triclinic AuAsF8 in P-1
functional: r2SCAN+D4
E_form: -1.79 eV/atom

Ba4As2O in Cmce
functional: r2SCANh
calculated bandgap: 1.55 eV